First-principles data

a 5-atom Ir cluster on Ag(111), lowest flat-lying form by r2SCAN+rVV10 -> shortest intracluster Ir–Ir distance 2.38 Å, closest contact with a surface Ag atom 2.64 Å, net Bader charge of the cluster -0.69 e, net spin magnetization of the cluster by Hirshfeld partitioning 4.6 μ_B, cluster adhesion energy referenced to the unrelaxed gas-phase cluster in its supported shape (positive means bound) 8.82 eV
gas-phase DEA reaction CoFCl + e⁻ → CoF + Cl⁻ by PBE0-D3(BJ)//ωB97X-D3(BJ) (remark: not checked against measurements; a ground state's spin is unsure) -> thermodynamic threshold (T = 0 K) 0.85 eV